Calculated properties

Crystal & Space group & System & Functional & E$_{vac}$ − E$_F$ [eV] \\
\hline
Si$_4$C & I4$_1$/amd & (101)-oriented surface, 10.4 Å film & DFT-PBEsol & 5.1 \\